Calculated properties

## amorphous InGaZnO4 of low density (4.75 g/cm³), In atom (bonded to 5 O; 3.77 Å from the defect) at an O vacancy (charge 0; the missing O was bonded to 2 In and 1 Ga; nearest metals In at 1.7 Å, Ga at 1.7 Å, In at 1.8 Å, Zn at 3.4 Å and In at 3.8 Å)
LAK on r2SCAN geometries results
remark: such values missed their lab check, which had only other elements; a learned potential made the glass
C_Q (e²qQ/h) of ¹¹⁵In: -42 MHz